First-principles data

- Ca2SnSe3 [#15]: r2SCAN meta-GGA electronic permittivity by r2SCAN 8.09
- NaLiSiB3 [R-3m]: HSE06 hybrid DFT calculated band gap 1.38 eV
- kagome FeSn: the RPA on formation and cohesion (on r2SCAN's orbitals) cohesive energy by the RPA 3.80 eV per atom
- MgBe4Se2S3 [#44]: r2SCAN meta-GGA electronic permittivity by r2SCAN 4.95
- Au2InBi2 [#194], (10-10) face: r2SCAN+rVV10 work function 4.15 eV
- Pb31Se32S [#12]: HSEsol calculated band gap 0.43 eV
- Hf6C5O [#12]: r2SCAN meta-GGA density 12.81 g/cm³, energy above competing phases -4 meV/atom, cohesive energy 8.01 eV/atom, states at Fermi level 0.18 per eV per atom
- Nb4O5 [#137]: r2SCAN meta-GGA lead of parallel spins over the best other order -13 meV per magnetic atom
- Sc3GaO6 [Ia-3]: r2SCAN meta-GGA calculated band gap 3.28 eV
- Y2ThNi2 [C2/m], (20-1) surface, no spin: r2SCAN meta-GGA work function 2.82 eV
- Ni3InAs [#187]: r2SCAN meta-GGA density 8.64 g/cm³, energy above competing phases 63 meV/atom, states at Fermi level 0.51 per eV per atom
- In14Hf7Zr13N30 [Pm]: r2SCAN meta-GGA formation energy -1.31 eV/atom
- CaSc4O6 [#12]: r2SCAN meta-GGA bulk modulus 169 GPa
- Ir7Si4 [R-3m]: r2SCAN meta-GGA shear modulus 90 GPa, Young's modulus 244 GPa
- Bi2Cd3OF10 [#6]: r2SCAN+rVV10 net magnetic moment 0.00 μB/atom
- ScHf7Pt8Ge8 [#216]: r2SCAN meta-GGA bulk modulus 159 GPa